{"formula": "baddeleyite-type hafnium(IV) oxide", "case": "defect pair of a Sn-on-Hf substitution and a C-on-O substitution, charge +1, spin 1/2, on the O site with 3 Hf at a mean 2.08 Å, about C1 symmetry, nucleus: O with 1 C at 1.41 Å and 2 Hf at 2.13 to 2.22 Å, 1.41 Å from the atom with the most spin", "xc": "DD-PBE0 on HSE06 geometries", "remark": "this charge is never the stable one; the sign means little, as η is near 1", "e²qQ/h for ¹⁷O [MHz]": -7.95}
{"formula": "hafnium zirconate", "sg": "Pc, No. 7", "case": "defect pair of an Y-on-Hf substitution and a Ga-on-Hf substitution, polar orthorhombic phase, Hf and Zr in alternate (001) planes, charge -1, spin 1/2, about C1 symmetry, nucleus: O with 1 Ga at 1.95 Å, 1 Zr at 2.27 Å and 1 Y at 2.52 Å, with the most spin", "xc": "r2SCAN on HSE06 geometries", "remark": "a lower, rearranged state exists", "e²qQ/h for ¹⁷O [MHz]": -9.40, "integrated spin magnetization in the atom's Voronoi volume [electrons]": 0.619}